compound  symmetry  case  method  remark  result
SrNi2Ge  P63/mmc  -  r²SCAN+rVV10  -  magnetic moment 0.00 μ_B/atom
potassium terbium fluoride K3TbF6  P2_1/c, no. 14  -  DFT (r2SCAN)  -  shear modulus G 14 GPa; Young's modulus 37 GPa
Cu2Ga2Se3S  C2  -  perturbation theory (r²SCAN)  -  electronic relative permittivity εel provided to AMSET 8.9
lithium aluminum telluride LiAlTe2  I-42d, no. 122  -  B3LYP  -  optical permittivity ε_opt 5.38; lowest zone-center optical phonon frequency 60 1/cm; highest Γ-point phonon frequency including LO–TO splitting 341 1/cm
pyrochlore Nd2Zr2O7  -  -  DFT (r2SCAN)  -  maximum directional lattice thermal conductivity at 300 K from the Boltzmann transport equation with r2SCAN 1.61 W/m·K
Ca3Pb2O7  Cmc21  -  r²SCANh  -  theoretical VBM–CBM gap 2.25 eV
V5P2N  Pbam, no. 55  -  anisotropic Eliashberg theory in r²SCAN  -  Tc (anisotropic Eliashberg, r2SCAN, any SOC correction included) 2.1 K
barium palladium sulfide BaPd2S4  P2_1/m, no. 11  -  HSE06, on the structure from r²SCAN+rVV10  -  electronic contribution to the relative permittivity at the HSE06 level 7.83
Mn-Fe-Ga compound MnFe2Ga3  Cmmm, no. 65  -  DFT (r2SCAN)  -  formation energy -0.15 eV/atom
Tb2PtAl6Si4  R-3m  -  DFT (r2SCAN)  -  formation energy -0.59 eV/atom
Pd-In-Sn compound PdInSn2  P4/mmm, no. 123  (102) facet  r²SCAN+rVV10  perhaps lowered by a distortion  surface energy γ 0.18 J/m^2
calcium copper oxide CaCu2O4  I4_1/a, no. 88  wavelength: 670, thickness: 2500, diameter: 30, bias: 5, gap: HSE06, bands: semilocal  a photodiode's simulation (drift-diffusion, with HSE06's gap and AMSET on r²SCAN's bands)  -  quantum efficiency η at λ = 670 nm 0.00 %; bandwidth-efficiency product 0.00 GHz
palladium selenide Pd3Se8  R-3, no. 148  (11-20) facet  DFT (r2SCAN)  -  WF 5.18 eV
NaSrDyWO6  F-43m, no. 216  -  r²SCAN+rVV10  -  crystal density 6.62 g cm⁻³; formation energy ΔEcp relative to the most competing phases 82 meV/atom
Sc-Hf-Sn compound ScHfSn  P6_3/mmc, no. 194  -  DFT (r2SCAN)  -  maximum atomic magnetic moment μ_max 0.26 μB; magnetization 0.11 T; Fermi-level spin polarization magnitude 17 %; energy of the lowest non-ferromagnetic order relative to the ferromagnetic state 5 meV per magnetic atom
ordered SiTe0.5S0.5  Pm, no. 6  -  r²SCAN+rVV10  -  formation energy 0.14 eV/atom